{"formula": "NiSi", "sg": "Pmmn", "case": "r2SCAN structure, axes a < b < c", "xc": "PBEsol + Boltzmann transport with a constant mean free path", "remark": "the same calculation in r2SCAN missed its lab check; the mean Hall coefficient's sign depends on the scattering that is assumed", "ordinary weak-field Hall coefficient at 295 K (negative if electron-like) (field along a) [×10⁻¹⁰ m³/C]": -1.34, "ordinary weak-field Hall coefficient at 295 K (negative if electron-like) (field along b) [×10⁻¹⁰ m³/C]": -3.60, "ordinary weak-field Hall coefficient at 295 K (negative if electron-like) (field along c) [×10⁻¹⁰ m³/C]": 0.118, "ordinary weak-field Hall coefficient at 295 K (negative if electron-like) (averaged over directions) [×10⁻¹⁰ m³/C]": -1.61}
{"formula": "titanium tin carbide MAX phase", "case": "at the r2SCAN equilibrium geometry", "xc": "r²SCAN + spin-orbit coupling + Boltzmann transport with a constant mean free path", "remark": "the same calculation in r2SCAN missed its lab check; so anisotropic that a polycrystal's value can lie far from the mean", "ordinary weak-field Hall coefficient at 295 K (negative if electron-like) (field along a) [×10⁻¹⁰ m³/C]": -1.72, "ordinary weak-field Hall coefficient at 295 K (negative if electron-like) (field along c) [×10⁻¹⁰ m³/C]": -1.13, "ordinary weak-field Hall coefficient at 295 K (negative if electron-like) (averaged over directions) [×10⁻¹⁰ m³/C]": -1.52}
{"formula": "BaNiO3-type barium titanium sulfide", "case": "at the r2SCAN equilibrium geometry", "xc": "PBEsol + Boltzmann transport with a constant relaxation time", "remark": "the same calculation in r2SCAN missed its lab check on Hall coefficients for a constant mean free path; its Fermi surface is small, so slight doping could change this greatly; it has a gap, or nearly one, in some functional, so may be no metal; a component's sign depends on the scattering that is assumed; may not be converged", "ordinary weak-field Hall coefficient at 295 K (negative if electron-like) (field along a) [×10⁻¹⁰ m³/C]": -42.3, "ordinary weak-field Hall coefficient at 295 K (negative if electron-like) (field along c) [×10⁻¹⁰ m³/C]": 81.1, "ordinary weak-field Hall coefficient at 295 K (negative if electron-like) (averaged over directions) [×10⁻¹⁰ m³/C]": -1.17}
{"formula": "Au3In", "sg": "Pmmn", "case": "r2SCAN structure, axes a < c < b", "xc": "LAK + Boltzmann transport with a constant mean free path", "remark": "the same calculation in r2SCAN missed its lab check; the mean Hall coefficient's sign depends on the scattering that is assumed", "ordinary weak-field Hall coefficient at 295 K (negative if electron-like) (field along a) [×10⁻¹⁰ m³/C]": -0.476, "ordinary weak-field Hall coefficient at 295 K (negative if electron-like) (field along b) [×10⁻¹⁰ m³/C]": 0.739, "ordinary weak-field Hall coefficient at 295 K (negative if electron-like) (field along c) [×10⁻¹⁰ m³/C]": 0.337, "ordinary weak-field Hall coefficient at 295 K (negative if electron-like) (averaged over directions) [×10⁻¹⁰ m³/C]": 0.200}
{"formula": "CaZnGe", "sg": "P6₃/mmc", "case": "at the r2SCAN equilibrium geometry", "xc": "r²SCAN + Boltzmann transport with a constant relaxation time", "remark": "this method missed its lab check on Hall coefficients for a constant mean free path; the mean Hall coefficient's sign depends on the scattering that is assumed", "ordinary weak-field Hall coefficient at 295 K (negative if electron-like) (field along a) [×10⁻¹⁰ m³/C]": 68.2, "ordinary weak-field Hall coefficient at 295 K (negative if electron-like) (field along c) [×10⁻¹⁰ m³/C]": 401, "ordinary weak-field Hall coefficient at 295 K (negative if electron-like) (averaged over directions) [×10⁻¹⁰ m³/C]": 179}
{"formula": "LiPd", "sg": "P-6m2", "case": "r2SCAN structure", "xc": "HSE06 + Boltzmann transport with a constant mean free path", "remark": "the same calculation in r2SCAN missed its lab check; so anisotropic that a polycrystal's value can lie far from the mean", "ordinary weak-field Hall coefficient at 295 K (negative if electron-like) (field along a) [×10⁻¹⁰ m³/C]": -2.38, "ordinary weak-field Hall coefficient at 295 K (negative if electron-like) (field along c) [×10⁻¹⁰ m³/C]": -1.52, "ordinary weak-field Hall coefficient at 295 K (negative if electron-like) (averaged over directions) [×10⁻¹⁰ m³/C]": -2.10}
{"formula": "Hf₃P₂", "sg": "Pnma", "case": "relaxed using the r2SCAN functional, b the shortest axis and a the longest", "xc": "PBEsol + Boltzmann transport with a constant mean free path", "remark": "the same calculation in r2SCAN missed its lab check", "ordinary weak-field Hall coefficient at 295 K (negative if electron-like) (field along a) [×10⁻¹⁰ m³/C]": -6.33, "ordinary weak-field Hall coefficient at 295 K (negative if electron-like) (field along b) [×10⁻¹⁰ m³/C]": -18.2, "ordinary weak-field Hall coefficient at 295 K (negative if electron-like) (field along c) [×10⁻¹⁰ m³/C]": -1.58, "ordinary weak-field Hall coefficient at 295 K (negative if electron-like) (averaged over directions) [×10⁻¹⁰ m³/C]": -8.72}
{"formula": "LiRhSn₄", "sg": "I4/mcm", "case": "at the r2SCAN equilibrium geometry", "xc": "r²SCAN + spin-orbit coupling + Boltzmann transport with a constant mean free path", "remark": "the same calculation in r2SCAN missed its lab check; a component's sign depends on the scattering that is assumed; may not be converged; so anisotropic that a polycrystal's value can lie far from the mean", "ordinary weak-field Hall coefficient at 295 K (negative if electron-like) (field along a) [×10⁻¹⁰ m³/C]": -4.54, "ordinary weak-field Hall coefficient at 295 K (negative if electron-like) (field along c) [×10⁻¹⁰ m³/C]": 5.36, "ordinary weak-field Hall coefficient at 295 K (negative if electron-like) (averaged over directions) [×10⁻¹⁰ m³/C]": -1.24}
{"formula": "RuAl₂", "sg": "I4/mmm", "case": "at the r2SCAN equilibrium geometry", "xc": "PBEsol + Boltzmann transport with a constant relaxation time", "remark": "the same calculation in r2SCAN missed its lab check on Hall coefficients for a constant mean free path; its Fermi surface is small, so slight doping could change this greatly; it has a gap, or nearly one, in some functional, so may be no metal", "ordinary weak-field Hall coefficient at 295 K (negative if electron-like) (field along a) [×10⁻¹⁰ m³/C]": 254, "ordinary weak-field Hall coefficient at 295 K (negative if electron-like) (field along c) [×10⁻¹⁰ m³/C]": 187, "ordinary weak-field Hall coefficient at 295 K (negative if electron-like) (averaged over directions) [×10⁻¹⁰ m³/C]": 231}
{"formula": "MgPd₂", "sg": "Pnma", "case": "r2SCAN-relaxed structure, b < a < c", "xc": "PBEsol + Boltzmann transport with a constant relaxation time", "remark": "the same calculation in r2SCAN missed its lab check on Hall coefficients for a constant mean free path; so anisotropic that a polycrystal's value can lie far from the mean", "ordinary weak-field Hall coefficient at 295 K (negative if electron-like) (field along a) [×10⁻¹⁰ m³/C]": -4.82, "ordinary weak-field Hall coefficient at 295 K (negative if electron-like) (field along b) [×10⁻¹⁰ m³/C]": -3.35, "ordinary weak-field Hall coefficient at 295 K (negative if electron-like) (field along c) [×10⁻¹⁰ m³/C]": -2.40, "ordinary weak-field Hall coefficient at 295 K (negative if electron-like) (averaged over directions) [×10⁻¹⁰ m³/C]": -3.52}
{"formula": "YNi2P2", "sg": "I4/mmm", "case": "r2SCAN structure", "xc": "LAK + Boltzmann transport with a constant mean free path", "remark": "the same calculation in r2SCAN missed its lab check", "ordinary weak-field Hall coefficient at 295 K (negative if electron-like) (field along a) [×10⁻¹⁰ m³/C]": 2.70, "ordinary weak-field Hall coefficient at 295 K (negative if electron-like) (field along c) [×10⁻¹⁰ m³/C]": 3.33, "ordinary weak-field Hall coefficient at 295 K (negative if electron-like) (averaged over directions) [×10⁻¹⁰ m³/C]": 2.91}
{"formula": "Sc3OsC4", "sg": "Immm", "case": "r2SCAN structure, axes a < b < c", "xc": "r²SCAN + Boltzmann transport with a constant mean free path", "remark": "this method missed its lab check; the mean Hall coefficient's sign depends on the scattering that is assumed; the bands' parts of the mean Hall coefficient nearly cancel, so unequal scattering could change even its sign; so anisotropic that a polycrystal's value can lie far from the mean", "ordinary weak-field Hall coefficient at 295 K (negative if electron-like) (field along a) [×10⁻¹⁰ m³/C]": -1.05, "ordinary weak-field Hall coefficient at 295 K (negative if electron-like) (field along b) [×10⁻¹⁰ m³/C]": 1.95, "ordinary weak-field Hall coefficient at 295 K (negative if electron-like) (field along c) [×10⁻¹⁰ m³/C]": -1.97, "ordinary weak-field Hall coefficient at 295 K (negative if electron-like) (averaged over directions) [×10⁻¹⁰ m³/C]": -0.360}
{"formula": "LiGe", "sg": "I4₁/amd", "case": "at the r2SCAN equilibrium geometry", "xc": "PBEsol + Boltzmann transport with a constant mean free path", "remark": "the same calculation in r2SCAN missed its lab check", "ordinary weak-field Hall coefficient at 295 K (negative if electron-like) (field along a) [×10⁻¹⁰ m³/C]": 5.82, "ordinary weak-field Hall coefficient at 295 K (negative if electron-like) (field along c) [×10⁻¹⁰ m³/C]": 1.66, "ordinary weak-field Hall coefficient at 295 K (negative if electron-like) (averaged over directions) [×10⁻¹⁰ m³/C]": 4.43}
{"formula": "Ca₇Tl₃N₂", "sg": "Cmmm", "case": "crystal structure from r2SCAN, cell edges c, a, b in order of increasing length", "xc": "r²SCAN + spin-orbit coupling + Boltzmann transport with a constant mean free path", "remark": "the same calculation in r2SCAN missed its lab check; a component's sign depends on the scattering that is assumed; may not be converged; so anisotropic that a polycrystal's value can lie far from the mean", "ordinary weak-field Hall coefficient at 295 K (negative if electron-like) (field along a) [×10⁻¹⁰ m³/C]": -1.49, "ordinary weak-field Hall coefficient at 295 K (negative if electron-like) (field along b) [×10⁻¹⁰ m³/C]": 0.004, "ordinary weak-field Hall coefficient at 295 K (negative if electron-like) (field along c) [×10⁻¹⁰ m³/C]": 19.0, "ordinary weak-field Hall coefficient at 295 K (negative if electron-like) (averaged over directions) [×10⁻¹⁰ m³/C]": 5.84}
{"formula": "La3InC", "sg": "Pm-3m", "case": "r2SCAN structure", "xc": "PBEsol + Boltzmann transport with a constant mean free path", "remark": "the same calculation in r2SCAN missed its lab check", "ordinary weak-field Hall coefficient at 295 K (negative if electron-like) [×10⁻¹⁰ m³/C]": 3.44}
{"formula": "Bi₄I", "sg": "C2/m", "case": "relaxed using the r2SCAN functional, b the shortest axis and a the longest", "xc": "LAK + Boltzmann transport with a constant relaxation time", "remark": "the same calculation in r2SCAN missed its lab check on Hall coefficients for a constant mean free path; without dispersion, so weakly bound layers or chains may lie too far apart; the mean Hall coefficient's sign depends on the scattering that is assumed; so anisotropic that a polycrystal's value can lie far from the mean", "ordinary weak-field Hall coefficient at 295 K (negative if electron-like) (averaged over directions) [×10⁻¹⁰ m³/C]": -7.62}